Simulation summary

| compound | space group | case | method | remark | result |
|---|---|---|---|---|---|
| Cu₂LaMg | Fm3̄m, #225 | - | HSE06 | - | density of states within about 0.2 eV of the Fermi level 0.709 states/eV per atom; mean Fermi velocity 4.987 10⁵ m/s |
| WV₂SiGe₅ | P1, #1 | -3.6% uniaxial strain along [010], other dimensions held | PBEsol | - | density of states within about 0.2 eV of the Fermi level 0.506 states/eV per atom; energy relative to the unstrained cell 20.07 meV/atom; uniaxial stress, positive in tension -13.20 GPa |
| PdHF₆ | C2/m, #12 | -0.75% biaxial strain in the (001) plane | rev-vdW-DF2 | doubtful: the average over energy may be far from the value at the Fermi level itself, and can even change the other way | density of states within about 0.2 eV of the Fermi level 0.782 states/eV per atom |
| PtCe | Cmcm, #63 | - | PBEsol | - | density of states within about 0.2 eV of the Fermi level 3.065 states/eV per atom; mean Fermi velocity 1.268 10⁵ m/s; spin polarisation near the Fermi level 46.55 %; largest spin moment on one atom 0.343 μB |
| Al₂NiRu | P4/mmm, #123 | +2% biaxial strain in the (100) plane | v2-sregTM | - | density of states within about 0.2 eV of the Fermi level 0.229 states/eV per atom; mean Fermi velocity 6.189 10⁵ m/s |
| Al₄Nb₂Lu | I4/mmm, #139 | +2% biaxial strain in the (001) plane | HSE06 | - | density of states within about 0.2 eV of the Fermi level 0.362 states/eV per atom; energy relative to the unstrained cell 12.33 meV/atom; mean in-plane stress, positive in tension 5.161 GPa |
| InPt₂ | P6₃/mmc, #194 | +1% biaxial strain in the (0001) plane | TPSS | - | density of states within about 0.2 eV of the Fermi level 0.331 states/eV per atom |
| Ga₃PdCa₃Ge₂ | P6̄2m, #189 | +2% biaxial strain in the (0001) plane | LAK | - | density of states within about 0.2 eV of the Fermi level 0.283 states/eV per atom |